[rev-vdW-DF2] CH₃C(CH)NCCHN on Co/Si-terminated CoSi(100): q_ads (Bader) = -2.09 e, work function shift on adsorption at 1 adsorbate per 1.17 nm² = -0.32 eV, highest unscaled harmonic adsorbate frequency ω_max = 3050 cm⁻¹
[rev-vdW-DF2] Rh(211) with adsorbed cyclo-CCH₂CH₂CHCHCH₂CH₂CH: q_ads (Bader) = -0.22 e, work function shift on adsorption at 1 adsorbate per 1.07 nm² = -1.03 eV, highest unscaled harmonic adsorbate frequency ω_max = 2985 cm⁻¹
[r²SCAN+rVV10] ZnEt2 adsorbed on bare RuAl(110), molecular adsorption, coverage 1.00 nm⁻² (remark: at best metastable, as a reacted form is lower in r2SCAN+rVV10): adsorbate net charge from Bader analysis = -0.27 e, adsorption-induced work function change = -0.68 eV
[rev-vdW-DF2] SiH₃ on Si-terminated C54 TiSi₂(111) with 7.3 preadsorbed Cl atoms per nm², slab area 1.36 × 10⁻¹⁴ cm² per cell (remark: the surface itself rearranges; the layer rearranges into a lower form than its reference; an adsorbed state may be short-lived; the layer has a lower arrangement that the search missed; may include a further rebuilding of the surface): q_ads (Bader) = 0.18 e, work function change upon adsorption, ΔΦ = -0.13 eV, highest unscaled harmonic adsorbate frequency ω_max = 2167 cm⁻¹